First-principles data

gaseous IrI4, name: iridium tetraiodide; B2GP-PLYP-D3(BJ)//ωB97X-D3(BJ) (remark: not checked against measurements); ionisation energy (vertical) 7.85 eV; AIE 7.78 eV
gaseous InMe(PH3), name: methyl(phosphine)indium; r2SCAN-D4//ωB97X-D3(BJ) (remark: not checked against measurements); ionisation energy (vertical) 6.98 eV; AIE 6.66 eV
gaseous c-C6H12, name: cyclohexane; B2GP-PLYP-D3(BJ)//ωB97X-D3(BJ); ionisation energy (vertical) 10.43 eV; AIE 9.69 eV
gaseous ZnCl(OSiH3), name: chloro(siloxo)zinc; CCSD(T)//ωB97X-D3(BJ) (remark: not checked against measurements); ionisation energy (vertical) 11.08 eV; AIE 10.50 eV; vertical EA 0.24 eV; electron affinity E(optimized neutral) − E(optimized anion) 0.96 eV; vertical detachment energy (VDE) of the anion 2.48 eV
gaseous BCl(NMe3), name: chloro(trimethylamine)boron; ωB97M-V//ωB97X-D3(BJ) (remark: not checked against measurements); ionisation energy (vertical) 6.79 eV; AIE 6.06 eV
gaseous MgH, name: magnesium monohydride; PBE0-D3(BJ)//ωB97X-D3(BJ) (remark: not checked against measurements); ionisation energy (vertical) 7.08 eV; AIE 7.07 eV; vertical EA 0.70 eV; electron affinity E(optimized neutral) − E(optimized anion) 0.78 eV; vertical detachment energy (VDE) of the anion 0.81 eV
gaseous CoOBr2, name: dibromooxocobalt; CCSD(T)//ωB97X-D3(BJ) (remark: not checked against measurements); ionisation energy (vertical) 10.93 eV; vertical EA 3.83 eV; electron affinity E(optimized neutral) − E(optimized anion) 4.49 eV
gaseous MoMeF, name: fluoro(methyl)molybdenum; B2GP-PLYP-D3(BJ)//ωB97X-D3(BJ) (remark: not checked against measurements); ionisation energy (vertical) 8.13 eV; AIE 8.01 eV